Relaxed structures from a DFT study of a neutral Zn atom on Ga's site in clean GaAs(110), strained by −3.0% in its plane

They can include metastable forms and reference structures, such as a clean host or a free molecule. Learned potentials proposed many of the starting structures, and made any amorphous part.

A slab (As54Ga53H12Zn, net moment 0.9 μB), relaxed in r2SCAN+rVV10 with the first 24 atoms held:
120
Lattice="11.6212 0 0 0 10.9565 0 0 0 30" pbc="T T F"
H 0 0.875 6
H 3.874 0.875 6
H 7.747 0.875 6
H 1.937 3.256 6.033
H 5.811 3.256 6.033
H 9.684 3.256 6.033
H 0 6.354 6
H 3.874 6.354 6
H 7.747 6.354 6
H 1.937 8.734 6.033
H 5.811 8.734 6.033
H 9.684 8.734 6.033
Ga 0 0 7.303
Ga 3.874 0 7.303
Ga 7.747 0 7.303
As 1.937 4.109 7.303
As 5.811 4.109 7.303
As 9.684 4.109 7.303
Ga 0 5.478 7.303
Ga 3.874 5.478 7.303
Ga 7.747 5.478 7.303
As 1.937 9.587 7.303
As 5.811 9.587 7.303
As 9.684 9.587 7.303
As 0 1.261 9.349
As 3.874 1.261 9.349
As 7.747 1.261 9.349
Ga 1.937 2.676 9.282
Ga 5.811 2.676 9.282
Ga 9.684 2.676 9.282
As 0 6.739 9.349
As 3.874 6.739 9.35
As 7.747 6.739 9.349
Ga 1.937 8.154 9.281
Ga 5.81 8.154 9.281
Ga 9.684 8.154 9.281
As 1.937 3.994 11.335
As 5.81 3.994 11.335
As 9.684 3.995 11.333
As 1.937 9.472 11.333
As 5.81 9.472 11.333
As 9.684 9.472 11.333
Ga 0 5.409 11.371
Ga 3.874 5.409 11.371
Ga 7.747 5.409 11.37
Ga 0 10.887 11.369
Ga 3.874 10.888 11.37
Ga 7.747 10.887 11.368
As 0 1.261 13.388
As 3.874 1.261 13.391
As 7.747 1.261 13.388
Ga 1.937 2.676 13.383
Ga 5.811 2.676 13.383
Ga 9.684 2.676 13.381
As 0 6.738 13.392
As 3.874 6.737 13.393
As 7.747 6.738 13.392
Ga 1.938 8.153 13.38
Ga 5.809 8.153 13.38
Ga 9.684 8.153 13.38
As 1.938 3.993 15.428
As 5.81 3.993 15.428
As 9.684 3.996 15.423
Ga 0.002 5.41 15.421
Ga 3.874 5.411 15.424
Ga 7.745 5.41 15.421
As 1.938 9.473 15.422
As 5.81 9.473 15.422
As 9.684 9.473 15.422
Ga 0.001 10.889 15.415
Ga 3.874 10.89 15.419
Ga 7.747 10.889 15.415
As 0.001 1.264 17.433
As 3.874 1.265 17.438
As 7.747 1.264 17.433
As 0.003 6.74 17.442
As 3.874 6.735 17.445
As 7.744 6.741 17.441
Ga 1.938 2.686 17.491
Ga 5.81 2.686 17.491
Ga 9.684 2.682 17.479
Ga 1.942 8.157 17.478
Ga 5.806 8.157 17.478
Ga 9.684 8.152 17.474
Ga 7.751 10.882 19.448
Ga 11.618 10.882 19.448
As 1.947 3.988 19.539
As 5.801 3.989 19.539
As 9.684 3.989 19.525
Ga 0.008 5.411 19.47
Ga 3.874 5.444 19.502
Ga 7.74 5.412 19.47
As 9.684 9.448 19.527
As 1.938 9.46 19.526
As 5.81 9.46 19.526
Ga 3.873 10.894 19.463
As 0.006 1.275 21.461
As 3.873 1.292 21.481
As 7.74 1.275 21.462
As 0.013 6.74 21.506
As 3.874 6.716 21.548
As 7.735 6.741 21.505
Ga 9.684 2.702 21.636
Ga 1.964 8.172 21.638
Ga 5.784 8.173 21.638
Ga 9.685 8.164 21.644
Ga 1.933 2.734 21.682
Ga 5.813 2.734 21.682
Ga 0.032 4.969 23.149
Ga 7.713 4.97 23.148
Ga 0.003 10.494 23.115
Ga 3.874 10.5 23.124
Ga 7.744 10.494 23.115
Zn 3.869 4.99 23.191
As 9.683 3.791 23.83
As 1.936 9.295 23.833
As 5.811 9.295 23.834
As 9.684 9.295 23.831
As 1.93 3.759 23.879
As 5.814 3.763 23.877

A slab (As54Ga53H12Zn, net moment 0.5 μB), relaxed in r2SCAN+rVV10 with the first 24 atoms held:
120
Lattice="11.6212 0 0 0 10.9565 0 0 0 30" pbc="T T F"
H 0 0.875 6
H 3.874 0.875 6
H 7.747 0.875 6
H 1.937 3.256 6.033
H 5.811 3.256 6.033
H 9.684 3.256 6.033
H 0 6.354 6
H 3.874 6.354 6
H 7.747 6.354 6
H 1.937 8.734 6.033
H 5.811 8.734 6.033
H 9.684 8.734 6.033
Ga 0 0 7.303
Ga 3.874 0 7.303
Ga 7.747 0 7.303
As 1.937 4.109 7.303
As 5.811 4.109 7.303
As 9.684 4.109 7.303
Ga 0 5.478 7.303
Ga 3.874 5.478 7.303
Ga 7.747 5.478 7.303
As 1.937 9.587 7.303
As 5.811 9.587 7.303
As 9.684 9.587 7.303
As 7.747 1.261 9.349
Ga 1.937 2.676 9.282
Ga 5.811 2.676 9.282
Ga 9.685 2.676 9.282
As 0 6.74 9.349
As 3.874 6.74 9.349
As 7.747 6.739 9.349
Ga 1.937 8.155 9.282
Ga 5.811 8.155 9.282
Ga 9.685 8.154 9.282
As 0 1.261 9.35
As 3.874 1.261 9.35
As 1.937 3.993 11.334
As 5.811 3.994 11.334
As 9.684 3.994 11.334
As 1.937 9.474 11.333
As 5.811 9.473 11.334
As 9.685 9.473 11.334
Ga 0.001 5.409 11.369
Ga 3.874 5.409 11.369
Ga 7.748 5.41 11.37
Ga 0 10.889 11.373
Ga 3.875 10.889 11.373
Ga 7.748 10.888 11.37
As 0 1.26 13.395
As 3.874 1.26 13.395
As 7.748 1.262 13.39
Ga 1.938 2.677 13.385
Ga 5.811 2.677 13.382
Ga 9.686 2.677 13.382
As 0.001 6.738 13.388
As 3.874 6.738 13.388
As 7.748 6.739 13.391
Ga 1.938 8.155 13.381
Ga 5.811 8.155 13.382
Ga 9.686 8.154 13.382
As 1.938 3.99 15.428
As 5.811 3.994 15.425
As 9.686 3.994 15.425
Ga 0.004 5.41 15.416
Ga 3.873 5.41 15.416
Ga 7.749 5.41 15.419
As 1.938 9.475 15.421
As 5.81 9.476 15.423
As 9.686 9.476 15.422
Ga 0.003 10.894 15.429
Ga 3.874 10.894 15.43
Ga 7.749 10.891 15.418
As 7.749 1.261 17.438
As 0 6.744 17.43
As 3.875 6.743 17.432
As 7.748 6.743 17.438
As 0.01 1.265 17.45
As 3.866 1.264 17.451
Ga 1.939 2.705 17.511
Ga 5.808 2.676 17.483
Ga 9.691 2.677 17.483
Ga 1.939 8.161 17.478
Ga 5.81 8.16 17.479
Ga 9.689 8.161 17.478
Ga 0.028 5.398 19.444
Ga 3.853 5.397 19.446
As 5.805 3.979 19.528
As 9.693 3.979 19.528
Ga 7.751 5.398 19.454
As 1.939 9.468 19.523
As 5.802 9.463 19.526
As 9.697 9.463 19.526
Ga 0.01 10.915 19.499
Ga 3.872 10.916 19.501
Ga 7.751 10.878 19.457
As 1.938 3.959 19.573
As 0.06 1.309 21.507
As 3.82 1.309 21.509
As 7.751 1.262 21.477
As 0.009 6.732 21.476
As 3.872 6.733 21.477
As 7.751 6.744 21.476
Ga 5.798 2.675 21.637
Ga 9.706 2.677 21.637
Ga 1.942 8.177 21.629
Ga 5.808 8.17 21.634
Ga 9.698 8.17 21.633
Zn 1.942 2.814 21.77
Ga 7.755 4.988 23.119
Ga 0.005 10.491 23.104
Ga 3.889 10.49 23.104
Ga 7.756 10.466 23.119
Ga 0.048 5.009 23.164
Ga 3.841 5.008 23.164
As 5.81 3.802 23.819
As 9.698 3.802 23.819
As 1.945 9.284 23.821
As 5.814 9.269 23.834
As 9.696 9.271 23.832
As 1.943 3.88 24.002

A slab (As54Ga53H12Zn, net moment 0.1 μB), relaxed in r2SCAN+rVV10 with the first 24 atoms held:
120
Lattice="11.6212 0 0 0 10.9565 0 0 0 30" pbc="T T F"
H 0 0.875 6
H 3.874 0.875 6
H 7.747 0.875 6
H 1.937 3.256 6.033
H 5.811 3.256 6.033
H 9.684 3.256 6.033
H 0 6.354 6
H 3.874 6.354 6
H 7.747 6.354 6
H 1.937 8.734 6.033
H 5.811 8.734 6.033
H 9.684 8.734 6.033
Ga 0 0 7.303
Ga 3.874 0 7.303
Ga 7.747 0 7.303
As 1.937 4.109 7.303
As 5.811 4.109 7.303
As 9.684 4.109 7.303
Ga 0 5.478 7.303
Ga 3.874 5.478 7.303
Ga 7.747 5.478 7.303
As 1.937 9.587 7.303
As 5.811 9.587 7.303
As 9.684 9.587 7.303
As 0 1.261 9.349
As 3.874 1.261 9.349
As 7.748 1.261 9.349
Ga 1.937 2.676 9.283
Ga 5.811 2.676 9.283
Ga 9.685 2.677 9.283
As 0 6.739 9.35
As 3.874 6.74 9.347
As 7.747 6.739 9.35
Ga 1.937 8.155 9.282
Ga 5.811 8.155 9.282
Ga 9.685 8.154 9.282
As 1.938 3.993 11.335
As 5.81 3.993 11.336
As 9.684 3.996 11.334
As 1.937 9.473 11.334
As 5.811 9.473 11.334
As 9.685 9.471 11.335
Ga 0.003 5.41 11.372
Ga 3.875 5.41 11.367
Ga 7.746 5.41 11.372
Ga 0.001 10.889 11.37
Ga 3.875 10.889 11.372
Ga 7.749 10.889 11.371
As 0 1.263 13.389
As 3.874 1.261 13.392
As 7.748 1.262 13.39
Ga 1.94 2.679 13.389
Ga 5.811 2.68 13.39
Ga 9.686 2.679 13.382
As 0.003 6.735 13.394
As 3.874 6.736 13.385
As 7.746 6.735 13.394
Ga 9.686 8.147 13.38
Ga 1.941 8.154 13.382
Ga 5.81 8.154 13.383
As 1.947 3.993 15.431
As 5.803 3.993 15.433
As 9.686 3.995 15.425
Ga 0.01 5.406 15.426
Ga 3.877 5.436 15.432
Ga 7.743 5.406 15.425
As 1.936 9.477 15.421
As 5.813 9.475 15.423
As 9.685 9.465 15.422
Ga -0.001 10.888 15.414
Ga 3.877 10.891 15.422
Ga 7.754 10.886 15.415
As 0.002 1.258 17.432
As 3.877 1.266 17.439
As 7.75 1.257 17.432
As 0.011 6.741 17.441
As 7.74 6.74 17.442
Ga 1.938 2.687 17.501
Ga 5.82 2.687 17.503
Ga 9.689 2.677 17.481
As 3.873 6.719 17.457
Ga 1.966 8.148 17.47
Ga 5.789 8.146 17.472
Ga 9.688 8.144 17.476
As 1.965 3.996 19.523
As 5.788 3.996 19.525
As 9.688 3.995 19.52
Ga 0.03 5.394 19.459
Zn 3.881 5.435 19.48
Ga 7.73 5.392 19.459
As 5.812 9.45 19.531
As 1.943 9.45 19.53
As 9.688 9.454 19.522
Ga 0.011 10.879 19.452
Ga 3.88 10.885 19.458
Ga 7.75 10.879 19.452
As 0.005 1.265 21.477
As 3.881 1.282 21.478
As 7.757 1.263 21.479
As 0.016 6.754 21.484
As 3.879 6.765 21.489
As 7.743 6.753 21.484
Ga 1.937 2.717 21.605
Ga 5.83 2.715 21.603
Ga 9.692 2.702 21.617
Ga 9.691 8.172 21.634
Ga 1.959 8.189 21.666
Ga 5.803 8.188 21.666
Ga 0.017 5 23.125
Ga 3.885 5.04 23.125
Ga 7.75 5 23.126
Ga 0.005 10.492 23.137
Ga 3.884 10.507 23.139
Ga 7.764 10.489 23.138
As 1.955 3.799 23.82
As 5.81 3.798 23.82
As 9.693 3.798 23.823
As 9.695 9.273 23.837
As 1.943 9.315 23.863
As 5.823 9.313 23.862

A slab (As54Ga53H12Zn), relaxed in r2SCAN+rVV10 with the first 24 atoms held:
120
Lattice="11.6212 0 0 0 10.9565 0 0 0 30" pbc="T T F"
H 0 0.875 6
H 3.874 0.875 6
H 7.747 0.875 6
H 1.937 3.256 6.033
H 5.811 3.256 6.033
H 9.684 3.256 6.033
H 0 6.354 6
H 3.874 6.354 6
H 7.747 6.354 6
H 1.937 8.734 6.033
H 5.811 8.734 6.033
H 9.684 8.734 6.033
Ga 0 0 7.303
Ga 3.874 0 7.303
Ga 7.747 0 7.303
As 1.937 4.109 7.303
As 5.811 4.109 7.303
As 9.684 4.109 7.303
Ga 0 5.478 7.303
Ga 3.874 5.478 7.303
Ga 7.747 5.478 7.303
As 1.937 9.587 7.303
As 5.811 9.587 7.303
As 9.684 9.587 7.303
As 7.747 1.263 9.349
Ga 1.937 2.676 9.279
Ga 5.809 2.676 9.283
Ga 9.687 2.676 9.283
As -0.001 6.74 9.349
As 3.874 6.74 9.349
Ga 1.938 8.155 9.283
Ga 5.812 8.155 9.283
Ga 9.684 8.155 9.282
As 0 1.259 9.35
As 3.873 1.259 9.351
As 7.747 6.738 9.35
As 1.937 3.992 11.325
As 5.809 3.991 11.337
As 9.687 3.991 11.337
As 1.937 9.474 11.335
As 5.812 9.475 11.333
As 9.683 9.475 11.332
Ga 0.003 5.411 11.37
Ga 3.873 5.41 11.371
Ga 7.749 5.404 11.369
Ga 0.002 10.892 11.377
Ga 3.874 10.892 11.378
Ga 7.748 10.892 11.372
As 0.009 1.259 13.398
As 3.866 1.259 13.399
As 7.748 1.26 13.395
Ga 1.939 2.7 13.389
Ga 5.806 2.672 13.387
Ga 9.692 2.672 13.388
As 3.876 6.742 13.389
As 7.748 6.73 13.391
As 11.619 6.743 13.387
Ga 1.939 8.157 13.384
Ga 5.817 8.151 13.377
Ga 9.682 8.153 13.377
As 1.936 3.974 15.431
As 5.803 3.993 15.428
As 9.693 3.994 15.428
Ga 0.026 5.401 15.407
Ga 3.853 5.399 15.408
Ga 7.75 5.399 15.419
As 1.939 9.478 15.423
As 5.812 9.465 15.419
As 9.687 9.466 15.42
Ga 3.885 10.898 15.442
Ga 7.751 10.883 15.423
Ga 11.619 10.898 15.441
As 0.03 1.277 17.434
As 3.846 1.276 17.435
As 7.75 1.268 17.434
As 0.007 6.73 17.437
As 3.871 6.73 17.437
As 7.75 6.739 17.436
Zn 1.942 2.706 17.484
Ga 5.793 2.654 17.474
Ga 9.71 2.656 17.473
Ga 1.941 8.157 17.473
Ga 5.808 8.15 17.475
Ga 9.696 8.151 17.475
Ga 0.004 10.901 19.432
Ga 3.886 10.9 19.431
Ga 7.754 10.883 19.446
As 1.939 3.97 19.526
As 5.806 3.988 19.514
As 9.696 3.988 19.515
Ga 0.03 5.406 19.472
Ga 3.855 5.405 19.471
Ga 7.753 5.403 19.454
As 1.942 9.469 19.522
As 5.814 9.457 19.529
As 9.691 9.458 19.528
As 0.017 1.283 21.474
As 3.868 1.283 21.473
As 7.753 1.279 21.473
As 7.753 6.748 21.487
As 0.002 6.761 21.496
As 3.883 6.76 21.495
Ga 1.944 2.746 21.636
Ga 5.811 2.708 21.62
Ga 9.696 2.708 21.619
Ga 1.943 8.192 21.632
Ga 5.822 8.187 21.641
Ga 9.686 8.189 21.641
Ga 0.014 5.013 23.142
Ga 3.876 5.013 23.142
Ga 7.756 4.999 23.132
Ga 0.009 10.5 23.123
Ga 3.881 10.5 23.123
Ga 7.755 10.5 23.129
As 5.816 3.8 23.833
As 9.695 3.799 23.833
As 1.944 9.299 23.837
As 5.818 9.299 23.841
As 9.691 9.3 23.841
As 1.944 3.811 23.869

A slab (As54Ga53H12Zn), relaxed in r2SCAN+rVV10 with the first 24 atoms held:
120
Lattice="11.6212 0 0 0 10.9565 0 0 0 30" pbc="T T F"
H 0 0.875 6
H 3.874 0.875 6
H 7.747 0.875 6
H 1.937 3.256 6.033
H 5.811 3.256 6.033
H 9.684 3.256 6.033
H 0 6.354 6
H 3.874 6.354 6
H 7.747 6.354 6
H 1.937 8.734 6.033
H 5.811 8.734 6.033
H 9.684 8.734 6.033
Ga 0 0 7.303
Ga 3.874 0 7.303
Ga 7.747 0 7.303
As 1.937 4.109 7.303
As 5.811 4.109 7.303
As 9.684 4.109 7.303
Ga 0 5.478 7.303
Ga 3.874 5.478 7.303
Ga 7.747 5.478 7.303
As 1.937 9.587 7.303
As 5.811 9.587 7.303
As 9.684 9.587 7.303
Ga 1.938 2.696 9.289
Ga 5.805 2.673 9.283
Ga 9.691 2.673 9.284
As 3.877 6.743 9.347
As 11.617 6.745 9.347
Ga 1.938 8.157 9.284
Ga 5.814 8.154 9.279
Ga 9.682 8.154 9.279
As 0.007 1.257 9.352
As 3.867 1.257 9.353
As 7.747 1.261 9.351
As 7.747 6.734 9.352
As 1.935 3.973 11.338
As 5.802 3.992 11.337
As 9.692 3.992 11.337
As 1.938 9.479 11.333
As 5.811 9.467 11.331
As 9.685 9.468 11.332
Ga 0.025 5.4 11.355
Ga 3.851 5.398 11.357
Ga 7.748 5.397 11.368
Ga 3.882 10.899 11.39
Ga 7.75 10.886 11.373
Ga 11.618 10.9 11.389
As 0.029 1.275 13.387
As 3.845 1.274 13.388
As 7.748 1.266 13.388
Zn 1.94 2.704 13.379
Ga 5.791 2.652 13.375
Ga 9.708 2.654 13.375
As 0.006 6.726 13.389
As 3.869 6.726 13.389
As 7.748 6.734 13.388
Ga 5.807 8.146 13.376
Ga 9.693 8.147 13.376
Ga 1.939 8.154 13.374
As 1.937 3.98 15.417
As 5.803 3.996 15.412
As 9.694 3.997 15.413
Ga 0.027 5.405 15.426
Ga 3.853 5.404 15.425
Ga 7.75 5.401 15.411
As 1.94 9.481 15.417
As 5.812 9.468 15.422
As 9.688 9.469 15.422
Ga 0 10.902 15.388
Ga 3.884 10.901 15.386
Ga 7.751 10.886 15.405
As 0.011 1.267 17.426
As 3.868 1.267 17.425
As 7.75 1.267 17.428
As 7.75 6.74 17.433
As -0.001 6.752 17.439
As 3.879 6.751 17.439
Ga 1.941 2.709 17.466
Ga 5.808 2.68 17.46
Ga 9.694 2.68 17.46
Ga 1.941 8.165 17.465
Ga 5.818 8.161 17.474
Ga 9.685 8.163 17.474
Ga 0.006 10.899 19.445
Ga 3.877 10.899 19.445
Ga 7.752 10.898 19.45
As 1.941 3.987 19.537
As 5.812 3.987 19.518
As 9.691 3.987 19.518
Ga 0.007 5.417 19.454
Ga 3.876 5.416 19.454
Ga 7.752 5.41 19.451
As 1.941 9.47 19.522
As 5.815 9.472 19.525
As 9.687 9.472 19.525
As 0.006 1.28 21.485
As 3.877 1.28 21.485
As 7.752 1.283 21.484
As 0.004 6.759 21.488
As 3.879 6.759 21.488
As 7.752 6.758 21.483
Ga 1.942 2.714 21.642
Ga 5.814 2.713 21.628
Ga 9.691 2.713 21.628
Ga 1.942 8.192 21.629
Ga 5.816 8.192 21.631
Ga 9.688 8.191 21.631
Ga 0.007 5.015 23.136
Ga 3.878 5.015 23.136
Ga 7.753 5.014 23.131
Ga 0.005 10.492 23.131
Ga 3.88 10.492 23.131
Ga 7.753 10.494 23.131
As 5.816 3.811 23.839
As 9.69 3.81 23.839
As 1.942 9.29 23.84
As 5.817 9.29 23.841
As 9.688 9.29 23.841
As 1.942 3.814 23.853
